Task: estimate the r2SCAN+rVV10//rev-vdW-DF2 result for the reaction Ru(C6H6)(chd)* → Ru(cyclo[CH2CHCHCHCHCH])(C6H6)* + H* on Ru(0001) precovered with 7.5 NH per nm² (1.59 nm² cell, chd: 1,3-cyclohexadiene) (remark: the same calculation in rev-vdW-DF2 missed its lab check on clean surfaces' barriers).
Answer: forward activation barrier from the adsorbed reactant 0.85 eV

Q: What does rev-vdW-DF2 give for the surface reaction H2(ad) → 2 H(ad) on Mo(110) with coadsorbed CO (7.1 nm⁻²) (simulation cell of 1.12 nm² in the surface plane) (remark: this method missed its lab check on clean surfaces' barriers)?
A: The forward activation barrier from the adsorbed reactant is 0.14 eV, the Ea,rev (from separately adsorbed products) is 0.99 eV, the ETS relative to the gas-phase reactant is -0.08 eV and the coverage-induced shift of the transition-state energy from its clean-surface value, both relative to the gas phase is 0.25 eV.

Task: estimate the optB88-vdW//rev-vdW-DF2 result for bond scission in MoO2I2* yielding MoO2I* + I* on hexagonal MoSi2(10-11) terminated by Si atoms (remark: the same calculation in rev-vdW-DF2 missed its lab check; it probably has a faster way to split).
Answer: forward activation barrier from the adsorbed reactant 0.04 eV and ETS relative to the gas-phase reactant -3.56 eV

Task: estimate the rev-vdW-DF2 result for NiSi(111), Ni/Si-terminated: cyclo[CH(SiI)CHCHCHCH]* → cyclo[CH(Si)CHCHCHCH]* + I* (remark: this method missed its lab check; the surface itself rearranges).
Answer: forward activation barrier from the adsorbed reactant 0.22 eV

Q: What does optB88-vdW//rev-vdW-DF2 give for the decomposition of adsorbed cyclo[CH2CH2CHCHCH] to adsorbed cyclopentadiene and an adsorbed hydrogen atom on the Al/Co-terminated (110) face of CoAl (remark: the same calculation in rev-vdW-DF2 missed its lab check)?
A: The forward activation barrier from the adsorbed reactant is 0.47 eV.

Task: estimate the rev-vdW-DF2 result for the reaction BH3* → BH2* + H* on Rh(111) precovered with 23.8 B per nm² (1.01 nm² cell) (remark: this method missed its lab check on clean surfaces' barriers; the surface itself rearranges; the layer rearranges into a lower form than its reference; an adsorbed state may be short-lived; the layer has a lower arrangement that the search missed; counts from the reactant's rearranged layer; the top may be too high, as its layer is in a higher form than the reactant's).
Answer: forward activation barrier from the adsorbed reactant 0.28 eV and Ea,rev (from separately adsorbed products) 0.26 eV

Task: estimate the r2SCAN+rVV10//rev-vdW-DF2 result for the decomposition of surface-bound SiH2OH to surface-bound SiHOH and hydrogen adatom on W(110) (remark: the same calculation in rev-vdW-DF2 missed its lab check).
Answer: forward activation barrier from the adsorbed reactant 0.03 eV

Task: estimate the r2SCAN+rVV10//rev-vdW-DF2 result for the reaction MeCpH* → (MeCp)* + H* on Al/Sc-terminated Al3Sc(111) (MeCpH: 1-methylcyclopentadiene) (remark: the same calculation in rev-vdW-DF2 missed its lab check).
Answer: forward activation barrier from the adsorbed reactant 0.29 eV and ETS relative to the gas-phase reactant -1.05 eV

Q: What does optB88-vdW//rev-vdW-DF2 give for *CH3N → *CH3 + *N on Mo5Si3(110) (Si-terminated) (remark: the same calculation in rev-vdW-DF2 missed its lab check)?
A: The forward activation barrier from the adsorbed reactant is 2.24 eV.

Task: estimate the rev-vdW-DF2 result for the elementary step CH3N(CH3)CH2C(CH3)O* → CH3N(CH3)CHC(CH3)O* + H* on the Ni-terminated (100) surface of δ-Ni2Si (axes b < a < c) (remark: this method missed its lab check).
Answer: forward activation barrier from the adsorbed reactant 0.86 eV and ETS relative to the gas-phase reactant -1.16 eV

Task: estimate the rev-vdW-DF2 result for the decomposition of surface-bound CHNH2 to surface-bound NH2 and CH on silicon-terminated Mo3Si(110) (remark: this method missed its lab check).
Answer: forward activation barrier from the adsorbed reactant 0.97 eV

Q: What does RPBE//rev-vdW-DF2 give for the dissociation of SiCl2OC(CH3)(CHC(CH3)(O))* into acac* and SiCl2* on Si-terminated IrSi(011) (b < a < c setting) (acac: acetylacetonate)?
A: The forward activation barrier from the adsorbed reactant is 0.89 eV.

Task: estimate the RPBE//rev-vdW-DF2 result for the reaction Cu(acac)2* → Cu(CH3C(O)CHC(CH2)O)(acac)* + H* on Al-terminated θ-CuAl2(001) (acac: acetylacetonate) (remark: a bond is so stretched that an adsorbate may be little more than its pieces; it probably has a faster way to split).
Answer: forward activation barrier from the adsorbed reactant 0.73 eV

Task: estimate the r2SCAN+rVV10//rev-vdW-DF2 result for the reaction CH3I* → CH3* + I* on Al/Ni-terminated NiAl(110) (remark: the same calculation in rev-vdW-DF2 missed its lab check).
Answer: forward activation barrier from the adsorbed reactant 0.30 eV and ETS relative to the gas-phase reactant -0.28 eV

Q: What does RPBE//rev-vdW-DF2 give for *Al(C2H5)2Cl → *Al(C2H5)2 + *Cl on Al3Ti(110) (Al-terminated) (remark: only an estimate, as no saddle converged)?
A: The forward activation barrier from the adsorbed reactant is 0.09 eV and the ETS relative to the gas-phase reactant is -0.15 eV.

Task: estimate the rev-vdW-DF2 result for the reaction CH* → C* + H* on Si-terminated MnP-type RhSi(011) (axes b < a < c) (remark: this method missed its lab check).
Answer: forward activation barrier from the adsorbed reactant 1.45 eV

Task: estimate the optB88-vdW//rev-vdW-DF2 result for the splitting of adsorbed SiBr2Cl2 into adsorbed SiBrCl2 and one bromine adatom on the silicon-terminated (210) face of TiSi (axis lengths b < c < a) (remark: the same calculation in rev-vdW-DF2 missed its lab check; the saddle is mainly another motion than the bond's breaking).
Answer: forward activation barrier from the adsorbed reactant 0.18 eV and ETS relative to the gas-phase reactant -0.64 eV

Q: What does RPBE//rev-vdW-DF2 give for c-C5H5(a) → c-[CCHCHCHCH](a) + H(a) on Ir(111)?
A: The forward activation barrier from the adsorbed reactant is 1.21 eV.

Q: What does rev-vdW-DF2 give for the reaction AlI* → Al* + I* on Al-terminated Al3Ta(110) (remark: this method missed its lab check; the surface itself rearranges; the saddle has no imaginary mode on a rigid slab)?
A: The forward activation barrier from the adsorbed reactant is 0.11 eV.

Q: What does RPBE//rev-vdW-DF2 give for the reaction CH3C(C)CH3* → CH3C(C)CH2* + H* on Ni(111)?
A: The forward activation barrier from the adsorbed reactant is 1.05 eV.

Q: What does rev-vdW-DF2 give for CH3CH2CH2C* → CH3CH2CHC* + H* on Co/Si-terminated CoSi(100) (remark: this method missed its lab check)?
A: The forward activation barrier from the adsorbed reactant is 0.73 eV.

Task: estimate the r2SCAN+rVV10//rev-vdW-DF2 result for the reaction CNCO* → CN* + CO* on Co(0001) (remark: the same calculation in rev-vdW-DF2 missed its lab check).
Answer: forward activation barrier from the adsorbed reactant 0.12 eV

Q: What does RPBE//rev-vdW-DF2 give for the decomposition of surface-bound CH2C(O)CHNCH to surface-bound CH2C(O)CHNC and hydrogen adatom on Cu(111)?
A: The forward activation barrier from the adsorbed reactant is 1.03 eV.

Q: What does RPBE//rev-vdW-DF2 give for cleavage of hydrogen from surface-bound N(CH3)2, with CH3NCH2 and H both staying adsorbed, on C54-TiSi2(111) terminated by silicon?
A: The forward activation barrier from the adsorbed reactant is 1.38 eV.

Task: estimate the optB88-vdW//rev-vdW-DF2 result for the breakup of surface-bound Al(CH3CH(CH2)CH3)Br into AlBr and CH3CH(CH2)CH3 adsorbates on aluminum-terminated gamma-TiAl(110) (remark: the same calculation in rev-vdW-DF2 missed its lab check).
Answer: forward activation barrier from the adsorbed reactant 0.43 eV

Q: What does optB88-vdW//rev-vdW-DF2 give for the reaction HfHNCl* → HfNCl* + H* on Hf/N-terminated HfN(100) (remark: the same calculation in rev-vdW-DF2 missed its lab check; the program warned about an electronic state)?
A: The forward activation barrier from the adsorbed reactant is 1.09 eV.

Task: estimate the RPBE//rev-vdW-DF2 result for the reaction Mo((CH3)3CN)2(NH)* → Mo((CH3)3CN)(NH)* + (CH3)3CN* on Mo/N-terminated β-Mo2N(001) (remark: the program warned about an electronic state).
Answer: forward activation barrier from the adsorbed reactant 1.31 eV

Task: estimate the optB88-vdW//rev-vdW-DF2 result for the reaction CH2CH* → CH2C* + H* on Al/Rh-terminated RhAl(110) (remark: the same calculation in rev-vdW-DF2 missed its lab check).
Answer: forward activation barrier from the adsorbed reactant 0.50 eV

Q: What does rev-vdW-DF2 give for the reaction CH2NH* → CH2* + NH* on Si-terminated NiSi2(111) (remark: this method missed its lab check)?
A: The forward activation barrier from the adsorbed reactant is 1.55 eV and the ETS relative to the gas-phase reactant is 0.13 eV.

Task: estimate the RPBE//rev-vdW-DF2 result for the reaction SiH3Cl* → SiH3* + Cl* on Si-terminated NbSi2(10-12).
Answer: forward activation barrier from the adsorbed reactant 0.24 eV and ETS relative to the gas-phase reactant 0.02 eV

Task: estimate the rev-vdW-DF2 result for the surface reaction CCHCHCCC_ads → CCHCHC_ads + C2_ads at the Al/Ir-terminated (110) surface of IrAl (remark: this method missed its lab check).
Answer: forward activation barrier from the adsorbed reactant 1.67 eV

Q: What does optB88-vdW//rev-vdW-DF2 give for the reaction Ta(HCl)(NH)Cl3* → Ta(NH)Cl3* + HCl* on N-terminated ε-TaN(10-11) (remark: the same calculation in rev-vdW-DF2 missed its lab check; a reactant or product has no intact minimum)?
A: The forward activation barrier from the adsorbed reactant is 0.05 eV.